First-principles data

Crystal & Space group & Method & Shear modulus G [GPa] & Elastic modulus [GPa] \\
\hline
Ruddlesden-Popper Sr2FeO4 & - & r2SCAN & 71 & 179 \\
PbZn(BO3)2 & P2/c, No. 13 & r²SCAN+rVV10 & 65 & 172 \\
In3TeSe3 & R-3, No. 148 & r²SCAN+rVV10 & 15 & 40 \\
Ca36SnN12Te17 & C2, No. 5 & r2SCAN & 31 & 78 \\
TlGaSe2 & I4/mcm & r²SCAN+rVV10 & 18 & 46 \\
PdIn & C2/m, No. 12 & r2SCAN & 44 & 117 \\
BiCuI4 & P4122, No. 91 & r2SCAN & 9 & 23 \\
Sm2Ge2O7 & P41212, No. 92 & r2SCAN & 51 & 137 \\
K2Cu7ZnS6 & Cmm2 & r2SCAN & 19 & 51 \\
Sc13Zr2N16 & I4/mmm & r2SCAN & 143 & 347 \\
Tb6ThSe8 & Cmmm, No. 65 & r2SCAN & 38 & 96 \\
Y4ON3 & R-3m, No. 166 & r²SCAN+rVV10 & 120 & 291 \\